| Compound | Symmetry | Method | Surface energy [J/m²] |
|---|---|---|---|
| Cd2In6Sn2AsP9(10-3) surface | P2 | r²SCAN+rVV10 | 0.8 |
| bismuth antimonide(0001) surface | R3m | r²SCAN+rVV10 | 0.4 |